ordered Ba0.5Ca0.5Mg0.75Cd0.25 (Fmmm, No. 69) (superlattice with 1/1 periodicity) was studied in r²SCAN, where its average distance between Ca and its 8 nearest neighbours equals 3.582 Å. Within r²SCAN, Ti3Sn (Pm-3n, No. 223) is found to have a density of states within about 0.4 eV of the Fermi energy of 1.433 states/eV per atom. Within SevenNet-0 (machine-learned potential), CsTmO2 (R-3m) is found to have a volume per atom of 18 Å³/atom. A two-dimensional structure of TaSe2 (bilayer, parallel stacking, Se over Se) was studied in LDA, where its calculated band gap equals 0.0 eV. Within r²SCAN+D3(BJ), ordered Hf0.5Ti0.5Se0.5Te1.5 (Pm, No. 6) is found to have a formation energy from the elements of -1.0 eV/atom. Within r²SCAN-L, BaMg2AuCd (I4mm, No. 107) is found to have a density of states within about 0.4 eV of the Fermi energy of 0.648 states/eV per atom. Within PET-OMat-S (machine-learned potential), Zr6PtPd (Pm-3, No. 200) is found to have a longitudinal wave speed c_L in a polycrystal of 4.153 km/s, a transverse wave speed c_T in a polycrystalline solid of 1.680 km/s and an elastic Debye temperature θ_D of 207.0 K. Within GGA-PBEsol, HfTaSi (Pnma, No. 62) is found to have a calculated band gap of 0.0 eV. HfZrO4 (Pm) (3 + 3 superlattice) was studied in HSE (remark: doubtful), where its hole effective mass (harmonic mean over directions) equals 2.693 m₀. YNi2Ge2 (P4/nmm, No. 129) was studied in HSE12s, where its calculated band gap equals 0.0 eV. TaNbB3 (C2/m, No. 12) (superlattice with 2/2 periodicity) was studied in PET-OMat-S (machine-learned potential), where its bulk modulus K equals 276 GPa. AlB2-type MgB2 was studied in GGA-PBEsol, where its density of states within about 0.4 eV of the Fermi energy equals 0.228 states/eV per atom.